Computed values

TlEuPS4 in Pnma was studied in r2SCAN+U, where its Néel temperature T_N equals 3.5 K, its mean-field critical temperature equals 6.8 K, its Curie-Weiss temperature θ_CW equals -5.4 K and its bandwidth of spin-wave excitations equals 0.55 meV.
VCrFeGa in F-43m was studied in DFT (r2SCAN), where its N(E_F) equals 0.67 per eV per atom.
Within r2SCAN+rVV10, Cu2SnTe3 in Imm2 is found to have a root-mean-square displacement of tellurium atoms along a at 298 K of 0.113 Å, a u_rms(Te) along b at 298 K of 0.109 Å and an rms vibrational amplitude of tellurium in the c direction at 298 K of 0.111 Å.
Within r2SCAN + spin-orbit coupling, Mn2Co4Zn2C in I4/mmm is found to have a m_L(Zn) with spins along the a direction of -0.002 μB.
Within r2SCAN+rVV10, vanadium dioxide fluoride (VO2F) in Pnma is found to have a V root mean square displacement (1D RMSD) at 0 K of 0.041 Å, an O root mean square displacement (1D RMSD) at 0 K of 0.061 Å and a F root mean square displacement (1D RMSD) at 0 K of 0.067 Å.
A manganese-on-nickel substitution in Ta2Ni3S8 in Pbam (site 4g at 0.15 0.27 0, in the growth that favours it most) was studied in r2SCAN with HSE06 band edges, where its energy of formation for net charge +1 with the electron chemical potential at the VBM equals -0.20 eV and its energy of formation for net charge 0 with the electron chemical potential at the VBM equals 0.35 eV.
Within DFT (r2SCAN), Pd5Pt2Ga3 in C2/m is found to have a principal EFG component V_zz at the Pt site of -10.8 ×10²¹ V/m² and an EFG asymmetry parameter η at the Pt site of 0.13.
Within DFT (r2SCAN), the Mössbauer hyperfine parameters of 193Ir in Y3Ir in Cmcm is found to have an Ir isomer shift relative to Ir metal of 2.54 mm/s, an Ir Mössbauer ΔE_Q of 3.52 mm/s, a principal EFG component V_zz at the Ir site of 22.2 ×10²¹ V/m² and an EFG asymmetry parameter η at the Ir site of 0.42.
Mo2IrPd in Pmm2 was studied in DFT (r2SCAN), where its principal EFG component V_zz at the Ir site equals 3.96 ×10²¹ V/m², its EFG asymmetry parameter η at the Ir site equals 0.26, its abs(C_Q) for Ir equals 78.1 MHz, its highest zero-field quadrupole resonance frequency of the Ir nuclei equals 39.5 MHz and its EFG asymmetry parameter η at the Pd site equals 0.06.
Fe2Ni in Cmcm was studied in r2SCAN + spin-orbit coupling, where its magnetocrystalline anisotropy K equals 0.19 MJ/m³, its magnetocrystalline energy equals 0.014 meV per magnetic atom, its μ₀H_K equals 0.22 T, its hardness parameter κ equals 0.23 and its theoretical limit of the magnetic energy product (BH)_max equals 350 kJ/m³.
Within HSE06 + spin-orbit coupling, the InxAl1−xN (x = 0.25)–AlN heterointerface, (0001) orientation, at the in-plane lattice constant of GaN (remark: this method failed a lab check: barrier for holes) is found to have a valence band step from AlN to In0.25Al0.75N of 0.179 eV.
Within DFT (r2SCAN), the Mössbauer hyperfine parameters of 193Ir in NiIr2Pd in R-3m is found to have an Ir Mössbauer ΔE_Q of 0.84 mm/s, a principal EFG component V_zz at the Ir site of 5.42 ×10²¹ V/m² and an EFG asymmetry parameter η at the Ir site of 0.00.
MgIr4Ge6 in I-42m was studied in DFT (r2SCAN), where its principal EFG component V_zz at the Ir site equals 5.77 ×10²¹ V/m² and its EFG asymmetry parameter η at the Ir site equals 0.27.
Within DFT (r2SCAN), the 197Au Mössbauer spectrum of Ca4PtAu in C2/c is found to have an Au Mössbauer ΔE_Q of 0.77 mm/s, a principal EFG component V_zz at the Au site of 7.29 ×10²¹ V/m² and an EFG asymmetry parameter η at the Au site of 0.00.
Within r2SCAN+rVV10, Au(111) on Sc-ended ScB2(0001) (aluminium diboride structure) is found to have a work of adhesion (lesser of the work of separation and twice the metal surface energy) of 1.95 J/m².
Within r2SCAN+rVV10 shifted to the HSE06 gap, Nb2Br8Cl in P-1 is found to have a static refractive index n(0) of 2.88, an ε_inf of 8.81, a refractive index n (λ = 589 nm) of 2.40, a Δn(λ → ∞) of 1.590, a birefringence at 589 nm of 1.003 and a lowest photon energy with direct absorption coefficient α_dir ≥ 1 μm⁻¹ of 0.71 eV.
Within DFT (r2SCAN), the Mössbauer hyperfine parameters of 193Ir in SrIrGe in P213 is found to have an Ir Mössbauer ΔE_Q of 3.15 mm/s, a principal EFG component V_zz at the Ir site of 20.5 ×10²¹ V/m² and an EFG asymmetry parameter η at the Ir site of 0.00.
A tungsten-on-niobium substitution in ilmenite-type lithium metaniobate (in the growth that favours it most) was studied in r2SCAN with HSE06 band edges (remark: further charges may be stable), where its defect formation enthalpy with the Fermi energy at midgap equals -0.88 eV.
MoCr3Rh4 in I4/mmm was studied in r2SCAN + spin-orbit coupling, where its orbital contribution to the Mo magnetic moment with spins oriented along the c axis equals -0.019 μB.
BaNdMn2O6 in P4/mmm was studied in DFT (r2SCAN), where its T_C without 4f moments equals 342 K, its mean-field ordering temperature excluding 4f moments equals 411 K, its paramagnetic Curie temperature θ_p with 4f moments omitted equals 411 K, its bandwidth of spin-wave excitations equals 102 meV, its spin-wave stiffness equals 343 meV Å² and its micromagnetic exchange stiffness equals 8.2 pJ/m.
Within r2SCAN+U, KEuPS4 in Pnma is found to have a Curie temp. of 1.3 K, a mean-field critical temperature of 3.3 K, a Curie-Weiss temperature θ_CW of 3.3 K, a bandwidth of spin-wave excitations of 0.44 meV, a spin-wave stiffness of 0.32 meV Å² and a micromagnetic exchange stiffness of 0.01 pJ/m.
the AlxGa1−xN (x = 0.625)–InxAl1−xN (x = 0.1875) heterointerface, (0001) orientation, at the in-plane lattice constant of GaN was studied in HSE06 + spin-orbit coupling (remark: the electron barrier from the first layer into the second missed its lab check), where its computed bandgap of In0.1875Al0.8125N equals 3.908 eV.
Electrons in Ti3Pt4Sb4 in I-42m was studied in HSE06 + spin-orbit coupling, where its Seebeck coefficient α for a doping density of 1e+18/cm³ at 300 K equals -559 uV/K, its Seebeck coefficient α for a doping density of 1e+19/cm³ at 300 K equals -363 uV/K, its Seebeck coefficient α for a doping density of 1e+20/cm³ at 300 K equals -189 uV/K and its Seebeck coefficient α for a doping density of 1e+21/cm³ at 300 K equals -83 uV/K.
CoNi2Rh in Ama2 was studied in r2SCAN + spin-orbit coupling, where its m_L(Rh) with spins along the a direction equals 0.067 μB and its orbital contribution to the Rh magnetic moment with spins oriented along the c axis equals 0.065 μB.
CaCuPtO4 in C2/c was studied in DFT (r2SCAN), where its size of the spin moment per copper atom with spin-orbit interaction included equals 0.62 μB.
Within DFT (r2SCAN), the Mössbauer hyperfine parameters of 193Ir in IrInSn2 in Cmcm is found to have an Ir Mössbauer ΔE_Q of -0.63 mm/s, a principal EFG component V_zz at the Ir site of -3.73 ×10²¹ V/m² and an EFG asymmetry parameter η at the Ir site of 0.80.
The Mössbauer hyperfine parameters of 197Au in SrLaAu2 in P4/mmm was studied in DFT (r2SCAN), where its Au Mössbauer ΔE_Q equals -0.59 mm/s, its principal EFG component V_zz at the Au site equals -5.47 ×10²¹ V/m² and its EFG asymmetry parameter η at the Au site equals 0.35.
Within r2SCAN with HSE06 band edges, a lanthanum-on-barium substitution in Ba3Te2O9 in P63/mmc (site 2c at 1/3 2/3 0.25, in the growth that favours it most) is found to have a defect formation enthalpy with the Fermi energy at midgap of 0.36 eV.
Within DFT (r2SCAN), amorphous Al0.9Ta0.1O1.6/InAs (remark: a learned potential made the glass; this method failed its lab check) is found to have an insulator density of 3.754 g/cm3 and an insulator ε_∞ of 2.881.
Within r2SCAN+U, CoSc2IrO8 in Cmmm is found to have a principal EFG component V_zz at the Ir site of -16.2 ×10²¹ V/m², an EFG asymmetry parameter η at the Ir site of 0.48, an abs(C_Q) for Ir of 319 MHz and a highest zero-field quadrupole resonance frequency of the Ir nuclei of 165 MHz.
Within r2SCAN + spin-orbit coupling, Cr6RuSi in Pm-3 is found to have an orbital magnetic moment of chromium with spins along [111] of -0.006 μB and an orbital magnetic moment of chromium with spins along [2 −1 −1] of -0.005 μB.
cubic AlAs(110) on top of orthorhombic Bi2GeO5(100) was studied in r2SCAN+rVV10 with HSE06 band edges (remark: this method missed its lab check), where its conduction band step from Bi2GeO5 to AlAs equals 1.11 eV.